Calculated properties

| Crystal | Space group | Case | Functional | Result |
|---|---|---|---|---|
| lithium indium ditelluride (11-20) | P3m1 | 4.5 Å thin film | HSE06+D3(BJ) | EA 3.4 eV |
| Mg$_3$Zn$_2$O$_5$ (010) | Immm | 8.5 Å thin film | PBEsol | ionization potential (IP) 5.2 eV |